Simulation summary

r2SCAN gives L12 TaIr3 (Pm-3m) a zz component of the Ta electric-field-gradient tensor in its principal axis system of 0.00 ×10²¹ V/m².
r2SCAN predicts that orthorhombic RhP (Pnma, #62) has a zz component of the Rh electric-field-gradient tensor in its principal axis system of -0.82 ×10²¹ V/m², a (Vxx − Vyy)/Vzz at the Rh site of 0.20, a zz component of the P electric-field-gradient tensor in its principal axis system of 4.38 ×10²¹ V/m² and a (Vxx − Vyy)/Vzz at the P site of 0.92.
r2SCAN gives monoclinic CoRuS4 (P2_1/c, #14) a zz component of the Co electric-field-gradient tensor in its principal axis system of 5.23 ×10²¹ V/m², a (Vxx − Vyy)/Vzz at the Co site of 0.85, a Co quadrupolar coupling magnitude of 53.1 MHz, a frequency of the uppermost Co NQR line of 10.5 MHz, a zz component of the Ru electric-field-gradient tensor in its principal axis system of 3.32 ×10²¹ V/m² and a (Vxx − Vyy)/Vzz at the Ru site of 0.87.
r2SCAN gives tetragonal Mg2Rh5SnP2 (P4/mbm, #127) a zz component of the Mg electric-field-gradient tensor in its principal axis system of 0.85 ×10²¹ V/m², a (Vxx − Vyy)/Vzz at the Mg site of 0.92, a Mg quadrupolar coupling magnitude of 4.08 MHz, a frequency of the uppermost Mg NQR line of 1.09 MHz, a zz component of the Sn electric-field-gradient tensor in its principal axis system of 1.00 ×10²¹ V/m² and a (Vxx − Vyy)/Vzz at the Sn site of 0.00.
r²SCAN+rVV10 predicts that orthorhombic Rb3Ca2Br3Cl4 (Immm, #71) has a zz component of the Ca electric-field-gradient tensor in its principal axis system of 1.10 ×10²¹ V/m², a (Vxx − Vyy)/Vzz at the Ca site of 0.33, a Ca quadrupolar coupling magnitude of 1.08 MHz and a frequency of the uppermost Ca NQR line of 0.229 MHz.
r²SCAN+rVV10 predicts that rhombohedral Tl3Np3ZrS8 (R-3m, #166) has a zz component of the Tl electric-field-gradient tensor in its principal axis system of -7.38 ×10²¹ V/m², a (Vxx − Vyy)/Vzz at the Tl site of 0.18, a zz component of the Zr electric-field-gradient tensor in its principal axis system of 0.43 ×10²¹ V/m², a (Vxx − Vyy)/Vzz at the Zr site of 0.00, a Zr quadrupolar coupling magnitude of 1.81 MHz and a frequency of the uppermost Zr NQR line of 0.544 MHz.
r2SCAN predicts that trigonal NaPbGaF6 (P312, #149) has a zz component of the Na electric-field-gradient tensor in its principal axis system of 0.76 ×10²¹ V/m², a (Vxx − Vyy)/Vzz at the Na site of 0.00, a Na quadrupolar coupling magnitude of 1.91 MHz, a frequency of the uppermost Na NQR line of 0.954 MHz, a zz component of the Pb electric-field-gradient tensor in its principal axis system of -2.74 ×10²¹ V/m² and a (Vxx − Vyy)/Vzz at the Pb site of 0.00.
r2SCAN predicts that Zr2AgAl2 (P4/mbm) has a zz component of the Zr electric-field-gradient tensor in its principal axis system of -7.96 ×10²¹ V/m², a (Vxx − Vyy)/Vzz at the Zr site of 0.01, a Zr quadrupolar coupling magnitude of 33.9 MHz, a frequency of the uppermost Zr NQR line of 10.2 MHz, a zz component of the Ag electric-field-gradient tensor in its principal axis system of -2.22 ×10²¹ V/m² and a (Vxx − Vyy)/Vzz at the Ag site of 0.00.